Simulation summary

Zn2ZrO4 (zinc zirconium oxide) (#74) / DFT-PBEsol / theoretical band gap: 2.07 eV
SnSiGe2 (R3m), at 2 GPa / HSE12 / theoretical smallest direct gap: 0.598 eV
SrIr2As2 (I4/mmm) / PET-MAD-S 1.6 (machine-learned potential) / formation energy: -0.70 eV per atom
BrClI2La4O4 (#107) / DFT-PBEsol (remark: doubtful: it relaxed to a cell whose proportions differ from the given one's by over 8%) / mean electron effective mass: 0.77 electron masses
Sc-Ga-Al compound ScGaAl (#129) / DFT (r2SCAN) (remark: doubtful) / Drude plasma energy (in the basal plane): 4.629 eV
V-Ta-Sn compound V2TaSn (#63), -2.25% (001) biaxial strain, out-of-plane dimension fixed / DFT-PBEsol / density of states within about 0.2 eV of the Fermi level: 0.847 states/eV per atom / energy relative to the unstrained cell: 21.09 meV/atom / mean in-plane stress, positive in tension: -9.995 GPa
NiO (nickel monoxide) (#166), -3% axial strain in the [1-100] direction / DFT (r2SCAN) / net magnetic moment: 0.00 μB per atom
Ag2CdZrS4 (silver cadmium zirconium sulfide) (#121), -1% (100) biaxial strain / PET-MAD-S 1.6 (machine-learned potential) / volume: 24.5 Å³ per atom
TaAgGe2 (tantalum silver germanide) (#129) / DFT (r2SCAN) / formation energy: 0.00 eV per atom
Cu-In compound Cu5In (#155) / hybrid DFT (HSE06) / density of states within about 0.2 eV of the Fermi level: 0.233 states/eV per atom
Ti6O (titanium oxide) (#162) / DFT (r2SCAN) / formation energy: -0.89 eV per atom
wurtzite beryllium monoxide (#186), applied [0001]–[1-100] shear of +3.6% / DFT (r2SCAN) (remark: without LO-TO splitting) / highest zone-center phonon frequency: 892 cm⁻¹ [observed: unstrained BeO (bromellite, P63mc): highest zone-centre phonon 1097 cm⁻¹ (Raman)]